First-principles data

The (11-20) facet of Al5PAs3Sb in R3m, #160 (8.1 Å film) was studied in DFT-LDA, where its calculated Eg^dir equals 1.138 eV.
PtCoOSe in R3m, #160 was studied in SevenNet-l3i5 (machine-learned potential) (remark: without LO-TO splitting), where its highest optical phonon frequency at Γ equals 613 cm⁻¹.
MoW2VS8 in Pmm2, #25 was studied in r²SCAN+D3(BJ), where its mean Mo–neighbor distance (6 nearest neighbors) equals 2.404 Å.
Within DFT (PBEsol), Co2Al in P-3m1, #164 is found to have a cell parameter a of 3.963 Å, a cell parameter along the c axis of 4.878 Å, a density of 7.249 g/cm³, a mean nearest-neighbor separation of 2.412 Å and a min. internuclear distance of 2.402 Å.
PdPtCd4Zn2 in Pmm2, #25 was studied in DFT (PBEsol), where its density of states within about 0.4 eV of the Fermi energy equals 0.353 states/eV per atom.
zinc-blende AlP in F-43m was studied in DFT (PBE), where its average volume per atom equals 21 A^3/atom.
Within r2SCAN meta-GGA, Zn substituting for Mn in half-Heusler MnPtSn in F-43m (1 in 8) is found to have a density of states within about 0.4 eV of the Fermi energy of 0.471 states/eV per atom, a spin polarization around the Fermi energy of -18.30 %, a total spin magnetic moment of the cell of 27.91 μB and a largest atomic spin magnetic moment of 4.091 μB.
A 2D sheet of Sc6Se3TeS5 was studied in DFT (PBE), where its calculated electronic band gap equals 1.2 eV.